DFT results

- In6Ga2PtO8 (space group Fm-3m), Cd substituting for In, 1 in 12: LC-ωPBE (remark: doubtful) calculated E_gap (HOMO-LUMO) 4.698 eV
- Sn6SSeTe4 (space group P-3m1), Au substituting for Sn (next to 6 Te), 1 in 18: LDA calculated E_gap (HOMO-LUMO) 0.000 eV
- ordered Hf₀.₇₅Zr₀.₂₅Se₁.₂₅Te₀.₇₅ (space group Cm, monoclinic): rVV10 calculated E_gap (HOMO-LUMO) 0.000 eV
- Sn₃Ge₃Se₅Te (space group P3m1, trigonal), neutral Se self-interstitial, calculated in a cell of 36 atoms: N12-SX calculated E_gap (HOMO-LUMO) 0.072 eV
- CaAuAs (space group P6₃mc, hexagonal), neutral Au monovacancy, calculated in a cell of 24 atoms: PBEsol calculated E_gap (HOMO-LUMO) 0.000 eV
- tetracalcium trialuminate (space group I4̄3m, cubic), Rh at the Al position, on 1 of 12 sublattice sites: HISS calculated E_gap (HOMO-LUMO) 3.629 eV, net μ_spin per cell 2 μ_B, largest on-site spin moment 1.276 μ_B
- Cu₂CdSiS₂Se₂ (space group Fmm2, orthorhombic), Sb at the Se position, on 1 of 8 sublattice sites: HSE06 calculated E_gap (HOMO-LUMO) 0.659 eV, net μ_spin per cell 1 μ_B, largest on-site spin moment 0.228 μ_B
- layered perovskite strontium orthotitanate, Na at the Sr position, on 1 of 10 sublattice sites: DSH calculated E_gap (HOMO-LUMO) 0.000 eV, net μ_spin per cell 1 μ_B, largest on-site spin moment 0.252 μ_B